Calculated properties

| formula | symmetry | case | method | remark | result |
|---|---|---|---|---|---|
| NbMo2Sb | P42/mmc | - | PET-MAD-S 1.6 (machine-learned potential) | - | elastic constant C44 86.86 GPa; Poisson's ratio (Hill average) 0.268; longitudinal speed of sound in a polycrystal 5.795 km/s; transverse speed of sound in a polycrystal 3.264 km/s; elastic Debye temperature 419.4 K |
| K2MgH3F | Immm | +2% biaxial strain in the (001) plane | PBEsol | - | energy relative to the unstrained cell 2.540 meV/atom; mean in-plane stress, positive in tension 1.272 GPa |
| Mg2BeHgZn2Te4S2 | P1 | - | PBEsol | - | volume 26.0 Å³/atom |
| BiSb3In4O12 | Pm | - | HSE12 | - | electron effective mass 0.65 m_e |
| ditantalum silicide | I4/mcm | - | MACE-MPA-0 (machine-learned potential) | - | volume 16.2 Å³/atom |
| MgSnSe2 | R-3m | - | PET-OMAD-S (machine-learned potential) | - | shear modulus (Hill average) 27.59 GPa; Young's modulus (Hill average) 71.22 GPa; elastic constant C11 89.11 GPa; elastic constant C12 34.27 GPa; elastic constant C13 45.24 GPa; elastic constant C33 82.74 GPa |
| Fe2ErSi2 | I4/mmm | +1% biaxial strain in the (001) plane | PBEsol+DMFT | 4f levels left out | calculated band gap 0.00 eV |
| magnesium nitride | P63/mmc | +2% biaxial strain in the (0001) plane | SCAN+rVV10 | - | volume 12.7 Å³/atom |